Calculated properties

C₁₇H₁₃ClN₄O [P1̄]; r2SCAN + SOC; r2SCAN gap with the coupling 2.10 eV
RbAu(SO4)2 [P-1]; r2SCAN + SOC; r2SCAN gap with the coupling 2.27 eV
CdSnSCl₂ [Cmcm]; r2SCAN + SOC; r2SCAN gap with the coupling 2.85 eV [measured: CdSnSCl2 (orthorhombic): band gap = 2.87 eV]
Sr₂CaBN₃ [P4/mmm]; r2SCAN + SOC; r2SCAN gap with the coupling 1.22 eV
SrLaO₂I [Cmcm]; r2SCAN + SOC; r2SCAN gap with the coupling 3.80 eV
Ga₂SnTe₄ [Cccm]; r2SCAN + SOC; r2SCAN gap with the coupling 0.72 eV
Rb₂KZn₂F₇ [I4/mmm]; r2SCAN + SOC; r2SCAN gap with the coupling 4.93 eV
FrZnGaF₆ [Imma]; r2SCAN + SOC; r2SCAN gap with the coupling 4.69 eV